Computed values

At the r²SCAN+rVV10 level, the reaction C (second layer) + Si (top layer) → C (top layer) + Si (second layer) (direct exchange between the top two layers; the two bonded atoms swap places directly, with no adatom or vacancy to help) on clean Si(001)-2×1 (2.36 nm² cell) (remark: not checked against measurements; a bare dimer is flat rather than buckled in some state; the reference surface relaxed to a lower form) shows a reaction energy of -0.46 eV and a reaction energy (to the product, at the best site found) of -0.55 eV.

According to rev-vdW-DF2, Cl atom transfer from adsorbed AlClF to the Al-terminated NiAl(100) surface, leaving AlF* (remark: this method puts whole depositions too far uphill) has a reaction energy (each species adsorbed separately) of -0.45 eV.

At the HSE06-D3(BJ)//r²SCAN+rVV10 level, the reaction Ga-O-H* + SiMe3(NMe2) → Ga-O-SiMe3* + HNMe2 (next cycle's ligand exchange; following O-H* + GaMe3 → O-GaMe2* + CH4 and then O-GaMe2* + H2O → O-GaMe(OH)* + CH4 and then O-GaMe(OH)* + H2O → O-Ga(OH)2* + CH4; the grafted Ga is bonded to one O and one OH of the surface) on low-cristobalite SiO2(101) carrying 4.9 single (Q³) SiOH groups per 100 Å² (1.63 nm² cell) (remark: not checked against measurements; the starting surface has a lower form) shows a reaction energy (from the separated reactants to the separated products) of -0.74 eV, a reaction energy (from the separated reactants to the separated products, at the best site found) of -0.95 eV, a reaction energy (from the separated reactants to the adsorbed products, before desorption) of -1.15 eV and a desorption energy of the gaseous product of 0.41 eV.

At the r²SCAN+rVV10//rev-vdW-DF2 level, the step in which adsorbed MoBr4 and adsorbed SiCl3 react to give adsorbed MoBr3 and adsorbed SiBrCl3 on Si-terminated Mo5Si3(110) (remark: this method puts whole depositions too far uphill) shows a reaction energy (each species adsorbed separately) of -0.55 eV.

At the r²SCAN+rVV10//rev-vdW-DF2 level, AlClI2* → AlClI* + I* on η2-CuAl(001) (Al/Cu-terminated, axis convention b < c < a) (remark: this method puts whole depositions too far uphill) shows a reaction energy (each species adsorbed separately) of 0.04 eV.

According to rev-vdW-DF2, CH3CH2OH* → CH3CH2O* + H* on Pt(111) (remark: not checked against measurements) has a reaction energy (each species adsorbed separately) of 0.45 eV.

At the rev-vdW-DF2//r²SCAN+rVV10 level, the reaction AlCl2* → AlCl* + Cl* (decomposition of an adsorbed fragment; the group's Cl moves to a surface Ge atom that is bonded to its site, and its Al atom bonds to a surface Ge atom that is two bonds from its site) at neighbouring atoms of two dimers in one row (Ge-AlCl2 and Ge-Cl) on otherwise clean Ge(001)-2×1 (2.56 nm² cell) (remark: not checked against measurements; a state with two lone dangling bonds may have a lower, spin-polarized form; the surface rearranged as it relaxed) shows a reaction energy of 1.23 eV.

According to optB88-vdW//rev-vdW-DF2, the reaction CH2CHCH2* → CH2CHCH* + H* on Al-terminated Ni2Al3(10-11) (remark: not checked against measurements) has a reaction energy (each species adsorbed separately) of 0.13 eV.

According to r²SCAN+rVV10//rev-vdW-DF2, the reaction cyclo[CH(SiI)CHCHCHCH]* → (Cp)* + SiI* on Ni/Si-terminated NiSi(010) (axes b < a < c) (remark: not checked against measurements) has a reaction energy (each species adsorbed separately) of -0.27 eV.

At the r²SCAN+rVV10//rev-vdW-DF2 level, the reaction Rh(acac)(cod)* → Rh(cyclo[CH2CH2CHCHCH2CHCHCH])(acac)* + H* on Rh(100) (acac: acetylacetonate, cod: 1,5-cyclooctadiene) (remark: this method puts whole depositions too far uphill) shows a reaction energy (each species adsorbed separately) of -0.38 eV.

According to r²SCAN+rVV10//rev-vdW-DF2, the reaction AlH(CH3)2* → AlH(CH3)* + CH3* on Al-terminated θ-CuAl2(001) precovered with 3.8 (Cp) per nm² (1.83 nm² cell) (remark: this method puts whole depositions too far uphill; the surface itself rearranges; an adsorbed state may be short-lived; the search may have missed a lower arrangement of the layer) has a reaction energy (each species adsorbed separately) of 0.68 eV.

According to optB88-vdW//rev-vdW-DF2, N2H4(a) → NH2NH(a) + H(a) on the Ir(111) surface with a preadsorbed fluorine density of 7.8 atoms/nm² (simulation cell of 1.03 nm² in the surface plane) (remark: not checked against measurements) has a reaction energy (each species adsorbed separately) of 0.73 eV.

At the RPBE//rev-vdW-DF2 level, cyclo[CH(CH3)CH2N(CH3)2SiHO]* → SiHOCH(CH2N(CH3)2)(CH3)* on Ni(111) (remark: not checked against measurements) shows a reaction energy (each species adsorbed separately) of 0.59 eV.

At the HSE06-D3(BJ)//r²SCAN+rVV10 level, the reaction O-Si(OEt)3* + H2O → O-Si(OH)(OEt)2* + EtOH (co-reactant's ligand exchange; following O-H* + Si(OEt)4 → O-Si(OEt)3* + EtOH; the grafted Si is bonded to two O of the surface) on hydroxylated monoclinic HfO2(-111) with 2.3×10¹⁴ cm⁻² terminal and 2.3×10¹⁴ cm⁻² bridging OH groups (1.31 nm² cell) (remark: not checked against measurements; other bonds change too) shows a reaction energy (from the separated reactants to the separated products) of 0.34 eV, a reaction energy (from the separated reactants to the adsorbed products, before desorption) of 0.02 eV and a desorption energy of the gaseous product of 0.32 eV.

According to r²SCAN+rVV10, the etch step (*N)2(*NH)SiCl + HF(g) → (*N)2SiClF + *NH2 (HF breaking the Si-N back bond (to *NH)) on Cl/NH-terminated β-Si3N4(0001) (6.0 Cl/nm², 6.0 NH/nm²) (1.50 nm² cell) (remark: not checked against measurements; other bonds change too) has a reaction energy (from the separated reactants to the product, at the best site found) of 1.30 eV.

According to r²SCAN+rVV10, the reaction C3H7* → H* + C3H6(g) (β-hydride elimination; the group's β H atom goes to the Si atom that bore the alkyl) at the two atoms of one dimer (Si-C3H7 and Si-H) on (2×1)-reconstructed Si(001) slab with the remaining surface sites capped by H atoms (2.36 nm² cell) (remark: not checked against measurements) has a reaction energy (to the separated products) of 1.58 eV, a reaction energy (to the adsorbed products, before desorption) of 1.39 eV and a desorption energy of the gaseous product of 0.18 eV.